With r2SCAN meta-GGA, we obtain for Ba2BiO6Sn in No. 225 a volume of 15.5 Å³/atom.

With HSE06 hybrid DFT, we obtain for Co4Ge6MoW in No. 139 a volume of 12.8 Å³/atom.

With r²SCAN+rVV10, we obtain for PtAsS in Pmn21 a volume of 18.3 Å³/atom.

Calculations on GePd6Si2 in No. 189 with HISS yield a volume of 14.2 Å³/atom.

With HISS, we obtain for AlGa2Ir2NiTi3 in No. 38 a volume of 14.3 Å³/atom.

Calculations on ScHfAuZn in P4mm with optB88-vdW yield a volume of 18.8 Å³/atom.

With rev-vdW-DF2, we obtain for PRuSe in No. 14 (external pressure of 12 GPa) a volume of 15.7 Å³/atom.

Calculations on Al2As4In3Sb in No. 160 with GFN1-xTB (tight binding) yield a volume of 25.9 Å³/atom.